[DFT-LDA] Mg6TeS5 in Cm (remark: doubtful: it includes the strain energy of another functional's geometry): ΔE_mix vs. R-3m MgTe and R-3m MgS = 8.327 meV per atom